Simulation summary

crystal  symmetry  case  functional  formation energy [eV/atom]
TlInV2O6  R-3, no. 148  ordered R-3 structure with 100% unlike-atom pairs  PBE  -1.59